First-principles data

Compound & Space group & Method & ρ [g/cm^3] & E_hull (compound itself excluded from the hull) [meV per atom] & Cohesive energy [eV per atom] & Electronic DOS g(EF) [per eV per atom] \\
\hline
ZnPt₂Ba₂ & Immm & DFT-PBE & 9.16 & 26 & 3.86 & 0.65 \\